Calculated properties

Q: What does r²SCAN give for interstitial F in amorphous InGaZnO4 (charge -1, as a fluoride ion, with F bonded to Zn at 2.11 Å, In at 2.25 Å, In at 2.26 Å) (remark: a learned potential made the glass)?
A: The ω_max of the defect (harmonic, host fixed) is 367 cm⁻¹ and the Bader charge on that F atom is -0.81 e.

Task: estimate the r2SCAN ΔSCF on r2SCAN+rVV10 geometries result for a surface Rh atom (bonded to 9 Rh, and to W of the adsorbate; level with the adsorbate-free surface's top heavy atom) beside reacted W(CO)6 (split into C4O4W (on Rh) and 2 × CO (on Rh)) on clean Rh(111) (at a coverage of 1.01/nm²) (remark: its lab check passed, but had no case like this; other products may be lower).
Answer: BE(Rh 3d5/2) relative to the Fermi edge with single-line experimental calibration 307.13 eV, rhodium 3d5/2 core-electron binding energy shift (ΔCEBE) from the same level in the substrate -0.09 eV, Rh 3d5/2 BE shift from the substrate line (initial-state part only) -0.23 eV and Rh 3d5/2 final-state shift vs. the substrate line 0.14 eV

Q: What does CCSD(T)//ωB97X-D3(BJ) give for the gas-phase dissociative electron attachment e⁻ + AlMe2Br → AlMe2⁻ + Br (remark: not checked against measurements)?
A: The thermochemical onset at 0 K is 3.58 eV.

Q: What does harmonic transition-state theory on r2SCAN+rVV10//rev-vdW-DF2 give for the cyclo[C(CCH3)CCHCHCH](a) → cyclo[C(CCH2)CCHCHCH](a) + H(a) step on a NiSi2(111) slab with Si termination (remark: the same calculation in rev-vdW-DF2 missed its lab check on barriers)?
A: The log10 of the forward rate coefficient in s⁻¹ at 200 °C is 1.0, the log10 of the forward rate coefficient in s⁻¹ at 300 °C is 3.0, the log10 of the forward rate coefficient in s⁻¹ at 400 °C is 4.4 and the 300 °C reverse rate constant per site at unit coverages, log10(k/s⁻¹) is 6.2.

Task: estimate the LDA result for monoclinic (P21/c) Hf0.5Zr0.5O2 with Mg on 3.12% of the cation sites and W on 3.12% of the cation sites (stress-free, one quasi-random Hf15Zr15MgWO64 cell) (remark: not checked against measurements).
Answer: tr(ε_∞)/3 5.20

Task: estimate the HSE result for missing O atom with 2 F atoms added, near the boundary of amorphous HfO2 on amorphous InGaZnO4 (at a depth of 0.0 Å in amorphous HfO2 from interface 1) (remark: one site in one model).
Answer: M_tot (spin) for charge state 0 0.00 μB

Q: What does RPBE on r2SCAN geometries give for Pt_i diffusion in CoSi2 in #225 (remark: not checked against measurements)?
A: The 3D migration barrier is 2.74 eV and the solution energy at the highest saddle point, relative to bulk Pt is 2.28 eV.

Task: estimate the HSE06 + Boltzmann transport with a constant mean free path result for θ-Al2Cu (DFT-r2SCAN optimised crystal structure) (remark: the same calculation in r2SCAN missed its lab check; a component's sign depends on the scattering that is assumed).
Answer: 295 K ordinary Hall coeff. (low field, B along a, − for electrons, + for holes) 1.00 ×10⁻¹⁰ m³/C, low-field ordinary Hall coefficient R_H at 295 K for B ∥ c -0.022 ×10⁻¹⁰ m³/C and ordinary Hall coefficient R_0 in the weak-field limit at 295 K, averaged over directions (negative for electron-like carriers) 0.660 ×10⁻¹⁰ m³/C

Q: What does ωB97M-V//ωB97X-D3(BJ) give for the gas-phase dissociative electron attachment e⁻ + BCl2(OEt) → BCl(OEt) + Cl⁻ (remark: not checked against measurements)?
A: The thermochemical onset at 0 K is 1.65 eV.

Task: estimate the r2SCAN+rVV10//rev-vdW-DF2 result for H* on Ir(111) with 6.8 pre-adsorbed Cl* per nm² (periodic surface cell of 1.03 square nanometres) (remark: the same calculation in rev-vdW-DF2 missed its lab check on clean surfaces).
Answer: energy of formation from H2(g) -0.53 eV and change in adsorption energy relative to the clean surface (positive = weaker binding) 0.09 eV

Q: What does CCSD(T)//ωB97X-D3(BJ) give for the gas-phase dissociative ionization e⁻ + Si(nPr)(OMe)2 → Si(OMe)2 + nPr⁺ (rearranged) + 2 e⁻ (remark: not checked against measurements)?
A: The thermochemical onset at 0 K is 8.82 eV.

Q: What does harmonic transition-state theory on RPBE//rev-vdW-DF2 give for the surface reaction MoOBr3(a) → MoOBr2(a) + Br(a) on the Si termination of hexagonal MoSi2(10-11) (remark: the surface itself rearranges; no saddle, as the path falls straight to the products)?
A: The log10 of the forward rate coefficient in s⁻¹ at 200 °C is 13.0, the log10 of the forward rate coefficient in s⁻¹ at 300 °C is 13.1, the log10 of the forward rate coefficient in s⁻¹ at 400 °C is 13.1 and the 300 °C reverse rate constant per site at unit coverages, log10(k/s⁻¹) is 5.4.

Task: estimate the GGA-PBEsol result for O at the coherent interface of Rh(111) with Ru(0001) (one solute atom per 0.75 nm², matched at 1:1 surface cells, rotated by 0°, Ru strained by -0.6% and -0.6%) (remark: not checked against measurements; an idealized interface, with no sites tried inside the Ru).
Answer: impurity segregation energy at the preferred site with respect to an interstitial position in bulk Rh (negative = exothermic) -0.20 eV

Task: estimate the r2SCAN+rVV10 result for an M-phase (P21/c) HfO2 (100) film with 6 layers of metal ions and vacuum on both sides (27 Å² surface cell, 1 NH3 added to each of the top and bottom faces) (remark: not checked against measurements; sensitive to the arrangement of H; the k-mesh can miss a band edge).
Answer: E_vac − E_CBM(bulk) averaged over both faces 1.29 eV

Q: What does HSE06-D3(BJ)//r2SCAN+rVV10 give for the reaction In(acac)3* → In vacancy + In(acac)3(g) at a top In atom (originally bonded to 6 F) on InF3(01-12) slab (in-plane supercell area: 1.17 nm2) (remark: not checked against measurements; a state may be metastable; crowded by its periodic images)?
A: The E_des(etch product) is 2.47 eV.

Task: estimate the rev-vdW-DF2 result for CH3C(O)O adsorbed on Mo(111) (remark: this method missed its lab check).
Answer: formation energy E_f with respect to gaseous CH4, H2O and H2 -0.02 eV

Q: What does PBE0-D3(BJ)//ωB97X-D3(BJ) give for the gas-phase ligand exchange TiI4 + BH3 → TiHI3 + BH2I (remark: not checked against measurements)?
A: The molar reaction enthalpy Δ_rH at T = 298 K is 97.1 kJ mol⁻¹.

Q: What does ωB97M-V/C-PCM//B3LYP-D4 give for the cleavage by aqueous HF of the Si–N bond of Si(NH2)2-NH in cyclic Si(NH2)2NH(SiH2NH)2, a cluster model for silicon nitride (with 3 extra explicit water molecules and 1 M etchant, via an associative route) (remark: this method missed its lab check; in ωB97M-V/SMD it lies below a neighboring minimum, so is no barrier from that side)?
A: The ΔG of TS2 vs. separated reactants (H transfer, 25 °C) is 17.9 kJ mol⁻¹ and the Gibbs free energy change at 25 °C on going from the separated reactants to transition state 4 (breaking of the Si-N bond) is -2.6 kJ mol⁻¹.

Q: What does ωB97M-V//ωB97X-D3(BJ) give for the gas-phase dissociation Mo(acac)2⁻ (rearranged) → Mo(acac)⁻ + acac (acac: acetylacetonato) (remark: not checked against measurements; a ground state's spin is unsure; spin-contaminated)?
A: The ΔE_diss(0 K) is 5.32 eV.

Q: What does r²SCAN give for the NiSi(100) surface in #62 (MnP-type structure, axes b < a < c, 15.3 Å slab, relaxed in the 1×1 cell, cut between atomic planes 0.87 Å apart, with Ni outermost on one side and Si on the other, on the side cut with Si outermost, for the Ni atom 1.78 Å below the outermost atom) (remark: r2SCAN probably overstates the clean faces' magnetism)?
A: The atomic displacement along the outward surface normal from the bulk-truncated position is -0.03 Å, the in-plane shift Δr_∥ from the bulk lattice site is 0.02 Å, the net Bader charge is -0.69 e and the minimum Ni-Si distance is 2.223 Å.

Task: estimate the r²SCAN result for O vacancy in the vicinity of the a-InGaZnO4/a-SiO2 interface (model no. 2) (site with 3 Ga and 1 In neighbors in amorphous InGaZnO4, 6.6 Å away from interface 1, electron chemical potential at the a-InGaZnO4 VBM, with respect to O2 molecules) (remark: one site in one model; not checked against measurements).
Answer: defect formation energy E_f for q = +1 3.81 eV and defect formation energy E_f for q = 0 4.93 eV

Q: What does r2SCAN+rVV10 give for HF-dosed hydroxylated m-ZrO2(-111), 4.5 bridging OH/nm² before dosing and 6.0 HF/nm² adsorbed (in-plane supercell area: 1.33 nm2) (remark: a rebuilt layer, which a real surface needn't reach)?
A: The average Bader charge on added F atoms coordinated to 1 Zr is -0.78 e and the average F–Zr bond length of added F bonded to 1 Zr is 2.075 Å.

Task: estimate the rev-vdW-DF2 result for adsorbed CH2C(O)CHNC on Cu(111).
Answer: net charge of the adsorbed species by Bader analysis -1.05 e, adsorption-induced work function shift Δφ for a surface area of 0.9 nm² per adsorbate -0.44 eV and ω_max of the adsorbate (harmonic) 3124 cm⁻¹

Task: estimate the r2SCAN on HSE06 geometries result for C on O's site next to interstitial Cu in alpha-quartz SiO2 in P3221 (charge +1, spin 1, about C1 symmetry, nucleus: C with 2 Si at 1.79 Å and 1 Cu at 1.90 Å, part of the defect and with the most spin) (remark: the ground state is unsure).
Answer: Voronoi atomic spin population ρ 1.119 electrons

Task: estimate the ωB97M-V//ωB97X-D3(BJ) result for dissociative electron attachment to gas-phase SiH2(OH2) giving SiH(OH2)⁻ (a weakly bound complex of fragments) + H (remark: not checked against measurements).
Answer: thermochemical onset at 0 K 2.37 eV

Q: What does GGA-PBEsol give for Ga-doped tetragonal (P42/nmc) Hf0.5Zr0.5O2 with Ga on 18.8% of cation sites and compensating vacancies on 4.69% of O sites (no applied stress, one SQS realization with cell contents Hf13Zr13Ga6O61) (remark: not checked against measurements; the tetragonal cell is distorted, and is tetragonal only on average)?
A: The tr(ε_∞)/3 is 5.06.

Task: estimate the CCSD(T)//ωB97X-D3(BJ) result for the gas-phase dissociative electron attachment e⁻ + Ga(EtCp) → Ga⁻ + EtCp (remark: not checked against measurements; an atom's spin-orbit lowering may be too small).
Answer: thermochemical onset at 0 K 3.35 eV

Task: estimate the r2SCAN on HSE06 geometries result for P on Al's site in α-Al2O3 in R-3c (charge +1, spin 1/2, about C3 symmetry, nucleus: Al with 6 O at 1.84 to 1.96 Å, 3.17 Å from the atom with the most spin, mean of 3 alike) (remark: this charge is never the stable one; the isotropic part lacks core polarization).
Answer: a_iso(²⁷Al) 3.79 MHz and ²⁷Al anisotropic hyperfine constant b (A∥ = a + 2b) 0.58 MHz

Task: estimate the r2SCAN-D4//ωB97X-D3(BJ) result for the silylation channel of the gas-phase CrO2Cl2 + Si2H6 reaction leading to CrO2(SiH3)Cl + SiH3Cl (remark: not checked against measurements; a species has a lower, rearranged form).
Answer: molar reaction enthalpy Δ_rH at T = 298 K -14.9 kJ mol⁻¹

Task: estimate the GGA-PBEsol result for a 6-atom Al cluster on a single sheet of h-BN (unreacted with the surface) (remark: the same calculation in r2SCAN+rVV10 missed its lab check).
Answer: energy of the heaped or upright form less the flat-lying form -0.92 eV

Q: What does GGA-PBEsol give for aluminum- and tantalum-doped TiO2 anatase (1 Al and 1 Ta in place of titanium in 16 formula units) (lowest arrangement found, stress-free, space group Pmm2, the ideal anatase cell's axes a ≤ b, single domain at 0 K and fixed strain) (remark: the same calculation in r2SCAN+rVV10 missed its lab check)?
A: The isotropic average of the static dielectric tensor is 44.6, the a-axis static dielectric constant is 52.4, the static permittivity in the b direction is 55.0 and the static dielectric constant along c is 26.3.

Q: What does GGA-PBEsol give for Ta at the interface of a Σ7 (0001) twist bicrystal of hcp Ru (solute concentration per unit boundary area: 0.75 nm⁻²) (remark: the same calculation in r2SCAN missed its lab check)?
A: The segregation energy at the most stable site, relative to the most stable site in bulk Ru (negative = bound) is -0.35 eV.